Calculated properties

| Crystal | Space group | Case | Theory | Average volume per atom [Å³ per atom] |
|---|---|---|---|---|
| HgLi₂I₄ | I4̄ | - | DFT (PBEsol) | 35.3 |
| InAgPBr | I2₁2₁2₁ | - | DFT (r2SCAN) | 28.7 |
| AlTlSSe | R3m | - | DFT (PBEsol) | 21.8 |
| RhCo | P-6m2 | - | DFT (PBEsol) | 12.2 |
| Ga₂InP₃ | Imm2 | under biaxial strain of +1% in the (001) plane | GFN1-xTB (tight binding) | 23.6 |
| ordered W₀.₇₅Mo₀.₂₅S₂ | Imm2 | under biaxial strain of +2.25% in the (010) plane | GFN1-xTB (tight binding) | 17.8 |
| Cd5S2Se2Te | I-4m2 | - | Stillinger-Weber (force field) | 27.6 |
| VTaC₂ | P6̄m2 | at 3 gigapascals | PET-OMat-S (machine-learned potential) | 10.0 |